Computed values

## CuAg3In3Sn in Pmm2
DFT (PBE) results
average bond length from Ag to its 9 closest atoms: 2.949 angstrom